DFT results

TaWMoN3 (tantalum tungsten molybdenum nitride) (R3), +1.5% biaxial strain in the (0001) plane by GGA-PBEsol => energy difference ΔE with respect to the unstrained lattice 9.634 meV per atom, mean in-plane stress σ_∥ (positive = tensile) 10.03 GPa
WMoSe2Te2 (P-6m2), -1.2% biaxial strain in the (0001) plane by PBE+D3(BJ) => energy difference ΔE with respect to the unstrained lattice 4.190 meV per atom, mean in-plane stress σ_∥ (positive = tensile) -2.461 GPa